According to HSE06 hybrid DFT, the neutral phosphorus vacancy (site 1 of 2) in sodium calcium pyrophosphate (Na₂CaP₂O₇) (P1̄) (48-site supercell, all Δμ = 0 relative to the elemental phases) (remark: doubtful: it includes the strain energy of another functional's geometry) has a defect formation energy of 16.4 eV.